[r2SCAN with half a core hole] amorphous In-Ga oxide (In:Ga = 2:1), O atom (neighbours Ga at 1.92 Å (which has 5 O), Ga at 1.94 Å (4 O), In at 2.06 Å (5 O)), defect-free, quenched sample 5, 1 eV broadening, energy scale calibrated to ZnO's measured peak (remark: such values missed their lab check; a learned potential made the glass): onset of the O K-edge absorption (where the cross-section reaches 0.25 Mb) = 531.88 eV, centroid of the O K-edge absorption (over 528 to 548 eV) = 538.74 eV, peak energy of the O K-edge absorption (1st of 2 peaks) = 534.7 eV, peak energy of the O K-edge absorption (2nd of 2 peaks) = 537.1 eV
[HSE06 ΔSCF on r2SCAN geometries] boron nitride (BN) (F-43m), magnesium on the boron site adjacent to oxygen on the nitrogen site (MgB–ON), charge 0, atom: Mg with 1 O at 1.81 Å and 3 N at 1.82 Å, part of the defect (remark: such values missed their lab check, which had only other elements; the frozen core may make Mg's shifts 10 to 20% too large): core-level Mg 2p binding-energy shift (relative to Mg on B's site at charge -1) = 1.45 eV
[r2SCAN on r2SCAN+rVV10 geometries] O(2×2)/Ru(0001) surface with hcp-site O at 1/4 ML coverage, Zn atom (in C2H5Zn; bonded to C, and to 3 Ru of the surface) of reacted ZnEt2 (split into C2H5Zn (on Ru) and C2H5 (on Ru)), coverage 0.57 per nm² (remark: other products may be lower): Bader charge of Zn (ground state) = 0.58 e, Bader charge of Zn (with the core hole, counting its charge) = 0.90 e, adsorbate's gain of Bader electrons with the core hole (which overstates the charge transfer) = 0.72
[HSE06 ΔSCF on r2SCAN+rVV10 geometries] amorphous HfO2 surface at a coverage of 6.7 OH per nm², Cl atom (bonded to Hf of the surface) of reacted SiH3Cl (split into SiH3 (on O) and Cl (on Hf)), coverage 0.84 per nm² (remark: not checked against measurements; one small patch, and a learned potential made the glass; other products may be lower): core-level Cl 2p3/2 binding-energy shift (relative to Cl bonded to Si in gaseous SiH3Cl) = -3.41 eV